Calculated properties

ZnO, freestanding sheet | PBE+D4+U | ionization energy: 4.5 eV
Sb2SeTe2, freestanding sheet | r2SCAN meta-GGA (remark: doubtful) | ionization energy: 5.6 eV